According to HSE06 hybrid DFT, the molecular O2 interstitial defect in a-InGaZnO4 cooled at a rate of 270 K ps⁻¹ (E_F at the conduction band minimum, O2 gas reservoir, average for sites adjoining voids) (remark: a learned potential made the glass; not checked against measurements, and a related check on crystals missed; without dispersion) has an E_f (q = 0) of 0.76 eV, an E_f (q = -1) of -0.01 eV and an E_f (q = -2) of -0.40 eV.

According to rev-vdW-DF2, Ti(CH3CH(CH3)O)3(NH) adsorbed on N/Ti-terminated TiN(100) (remark: this method missed its lab check) has an E_form (ref. Ti(s), CH4(g), H2O(g), NH3(g), H2(g)) of -0.47 eV.

At the RPBE//rev-vdW-DF2 level, Rh(C2H4)2Cp adsorbed on Rh(111) precovered with 1.9 (Cp) per nm² (cell cross-section 1.57 nm^2) (remark: the same calculation in rev-vdW-DF2 missed its lab check on clean surfaces) shows a formation energy (against Rh(C2H4)2Cp(g)) of 0.99 eV and an E_ads − E_ads(clean surface), positive if weaker of 0.72 eV.

According to HISS, interstitial O in amorphous In-Ga-Zn oxide (In:Ga:Zn = 1:1:4) (at a site where it rests at charge 0 as a peroxide ion, with O bonded to Zn at 1.94 Å, Zn at 1.94 Å, In at 2.54 Å, and O bonded to In at 2.12 Å, Zn at 2.21 Å, Fermi level at the conduction band minimum, against ½O2) (remark: a learned potential made the glass; not checked against measurements, and a related check on crystals missed; one site in one model) has an E_f (q = 0) of 0.84 eV and an E_f (q = -2) of -1.92 eV.

At the HISS level, interstitial oxygen in amorphous indium gallium zinc oxide (In:Ga:Zn = 1:4:1) (peroxide site, bond lengths at q = 0: O–In 2.19 and 2.19 Å on one end, O–Ga 1.87 Å and O–In 2.27 Å on the other, E_F = E_C, μ_O = ½E(O2)) (remark: a learned potential made the glass; not checked against measurements, and a related check on crystals missed; one site in one model) shows an E_f (q = 0) of 0.27 eV.

At the r2SCAN meta-GGA level, interstitial molecular O2 in amorphous In-Ga-Zn-O with In:Ga:Zn of 3:1:1 (adjacent to a void, where the charge 0 state is a triplet O2 molecule with no metal bound to either O, Fermi energy at the conduction band edge, relative to gaseous O2) (remark: a learned potential made the glass; not checked against measurements, and a related check on crystals missed; without dispersion; one site in one model; includes a lasting rearrangement of the glass) shows an E_f (q = 0) of 0.34 eV.

According to optB88-vdW//rev-vdW-DF2, Mo(HI)(NH) adsorbed on Mo/N-terminated β-Mo2N(001) (remark: the same calculation in rev-vdW-DF2 missed its lab check) has an E_form using solid Mo and HI, NH3 and H2 gases as references of -0.04 eV.

At the RPBE//rev-vdW-DF2 level, SiH2F adsorbed on Si-terminated MnP-type RhSi(011) (axes b < a < c) (remark: the same calculation in rev-vdW-DF2 missed its lab check; some starts fell apart, so it may be short-lived) shows a formation energy relative to HF(g), SiH4(g) and H2(g) of -1.65 eV.

According to r2SCAN+rVV10//rev-vdW-DF2, Al(CH3)(ads) on Ni(111) (remark: the same calculation in rev-vdW-DF2 missed its lab check) has a formation energy E_f with respect to solid aluminum and gaseous CH4 and H2 of -0.79 eV.

At the HISS level, oxygen vacancy (V_O) close to the interface between amorphous SiO2 and amorphous InGaZnO4 (mixed Ga/Zn coordination (1 Ga, 2 Zn), 2.2 Å inside a-InGaZnO4 from interface 2, E_F at the top of the a-InGaZnO4 valence band, μ set by molecular O2) (remark: one site in one model; the defect moves or rebonds away from this site; not converged with the cell's size; an unsure charge correction; a lower structure may be missing; not checked against measurements) shows an E_f (q = +2) of -2.60 eV.

According to optB88-vdW//rev-vdW-DF2, Al(C2H5)2Cp adsorbed on Al/Ni-terminated NiAl(110) (remark: the same calculation in rev-vdW-DF2 missed its lab check; some starts fell apart, so it may be short-lived) has a formation energy (against Al(C2H5)2Cp(g)) of -1.21 eV and a formation energy E_f with respect to solid aluminum and gaseous CH4 and H2 of 7.20 eV.

At the RPBE//rev-vdW-DF2 level, Al(CH3)3Br(ads) on Mo(321) (remark: the same calculation in rev-vdW-DF2 missed its lab check; some starts fell apart, so it may be short-lived) shows an E_form using solid Al and HBr, CH4 and H2 gases as references of -0.02 eV.

According to RPBE//rev-vdW-DF2, Al(CH3)2(ads) on Ru(10-15) (remark: the same calculation in rev-vdW-DF2 missed its lab check; some starts fell apart, so it may be short-lived) has a formation energy E_f with respect to solid aluminum and gaseous CH4 and H2 of -0.32 eV.

At the optB88-vdW//rev-vdW-DF2 level, AlCpI adsorbed on Al-terminated Al3Ti(110) (remark: the same calculation in rev-vdW-DF2 missed its lab check) shows an E_form using solid Al and CH4, HI and H2 gases as references of 2.96 eV.

At the rev-vdW-DF2 level, Al(CH3)2Cp adsorbed on Al-terminated Al3Ta(110) (remark: this method missed its lab check; some starts fell apart, so it may be short-lived) shows a formation energy (against Al(CH3)2Cp(g)) of -1.53 eV and a formation energy E_f with respect to solid aluminum and gaseous CH4 and H2 of 5.52 eV.

According to HSE06 (relaxed in HSE06), interstitial molecular N2 in amorphous In-Ga-Zn-O with In:Ga:Zn of 2:1:3 (void-edge site that at charge 0 holds an end-on N2 molecule, distal N not bonded to a metal, proximal N 2.48 Å from Zn, Fermi energy at the conduction band bottom, N2 gas as reference) (remark: a learned potential made the glass; not checked against measurements; without dispersion; one site in one model) has an E_f (q = 0) of 1.63 eV.